DFT results

DFT (PBEsol) run on CaNi2 (space group P63/mmc), (10-10) surface, 8.6 Å film finished: vacuum work function = 2.9 eV